Calculated properties

formula & symmetry & functional & volume per atom [Å^3/atom] \\
\hline
tetragonal RhPt$_4$ & I4/m & vdW-DF2 & 17.0 \\
monoclinic Ni$_2$CuAl$_4$ & Cm & GGA-PBEsol & 13.1 \\